Computed values

HSE06 run on H interstitial near the amorphous Al2O3/amorphous InGa3Zn2O8 interface, 5.5 Å into the amorphous InGa3Zn2O8 from interface 2, bonded to 1 O at charge +1, bonded to 2 Ga at charge -1 (remark: one site in one model; one charge is only metastable; this method missed its lab check) finished: defect level (+1/0) above EV of a-InGa3Zn2O8 = 5.68 eV, energy from the +1/0 transition level up to the amorphous InGa3Zn2O8 CBM = -2.82 eV, defect level (+1/0) above EV of a-Al2O3 = 5.28 eV, energy from the +1/0 transition level up to the amorphous Al2O3 CBM = 0.16 eV
HSE06 run on O vacancy near the amorphous HfO2/amorphous InGa3Zn2O8 interface, 3.0 Å into the amorphous HfO2 from interface 2, at a site bonded to 3 Hf (remark: one site in one model; one charge is only metastable; this method missed its lab check) finished: defect level (+1/0) above EV of a-InGa3Zn2O8 = 3.75 eV, energy from the +1/0 transition level up to the amorphous InGa3Zn2O8 CBM = -0.89 eV, defect level (+1/0) above EV of a-HfO2 = 3.66 eV, energy from the +1/0 transition level up to the amorphous HfO2 CBM = 1.89 eV